Within r²SCAN+rVV10, Ba4Sb2O [I4mm] is found to have an average Bader charge of Ba of 1.32 e, an average Bader charge of Sb of -1.91 e and an average Bader charge of O of -1.47 e.
Within r²SCAN, BaSrMgTeO6 [F-43m] is found to have an average Bader charge of Ba of 1.58 e, an average Bader charge of Sr of 1.65 e, an average Bader charge of Mg of 1.78 e, an average Bader charge of Te of 3.44 e and an average Bader charge of O of -1.41 e.
Within r²SCAN, SrHgF6 (strontium mercury fluoride) [R-3m] is found to have an average Bader charge of Sr of 1.78 e, an average Bader charge of Hg of 1.79 e and an average Bader charge of F of -0.60 e.
Within r²SCAN+rVV10, Ba3InBi3 [P63/m] is found to have an average Bader charge of Ba of 1.30 e, an average Bader charge of In of 0.16 e and an average Bader charge of Bi of -1.35 e.
the Y-Ir-Zn compound Y2Ir3Zn [R-3m] was studied in r²SCAN, where its average Bader charge of Y equals 1.67 e, its average Bader charge of Ir equals -1.19 e and its average Bader charge of Zn equals 0.23 e.
Rb3CaMn2Cl9 [P-3m1] was studied in r²SCAN+U+rVV10, where its average Bader charge of Rb equals 0.89 e, its average Bader charge of Ca equals 1.57 e, its average Bader charge of Mn equals 1.47 e and its average Bader charge of Cl equals -0.80 e.
NbO(AsO4) [P4/n] was studied in r²SCAN, where its average Bader charge of Nb equals 2.92 e, its average Bader charge of As equals 2.96 e and its average Bader charge of O equals -1.18 e.
WO2F [Pc] was studied in r²SCAN+U, where its average Bader charge of W equals 2.98 e, its average Bader charge of O equals -1.11 e and its average Bader charge of F equals -0.75 e.
the Sr-Pd-Ga compound Sr2Pd5Ga5 [Pmmm] was studied in r²SCAN, where its average Bader charge of Sr equals 1.39 e, its average Bader charge of Pd equals -0.66 e and its average Bader charge of Ga equals 0.10 e.
Within r²SCAN, the V-Mn-Rh compound VMn3Rh4 [Pmmm] is found to have an average Bader charge of V of 1.25 e, an average Bader charge of Mn of 0.80 e and an average Bader charge of Rh of -0.91 e.
MnTaS4 [P2/m] was studied in r²SCAN+rVV10, where its average Bader charge of Mn equals 1.33 e, its average Bader charge of Ta equals 2.16 e and its average Bader charge of S equals -0.87 e.
the La-Co-Ni compound La12Co6Ni [Im-3] was studied in r²SCAN, where its average Bader charge of La equals 0.82 e, its average Bader charge of Co equals -1.28 e and its average Bader charge of Ni equals -1.60 e.
Within r²SCAN, CuAsO3 [R-3] is found to have an average Bader charge of Cu of 0.84 e, an average Bader charge of As of 2.72 e and an average Bader charge of O of -1.18 e.
LaFeCoC2 (lanthanum iron cobalt carbide) [I-4m2] was studied in r²SCAN, where its average Bader charge of La equals 1.51 e, its average Bader charge of Fe equals 0.58 e, its average Bader charge of Co equals 0.40 e and its average Bader charge of C equals -1.25 e.
IrZn4 [C2/c] was studied in r²SCAN, where its average Bader charge of Ir equals -1.15 e and its average Bader charge of Zn equals 0.29 e.
Within r²SCAN+rVV10, Bi4Te3S3 [R3m] is found to have an average Bader charge of Bi of 1.04 e, an average Bader charge of Te of -0.43 e and an average Bader charge of S of -0.96 e.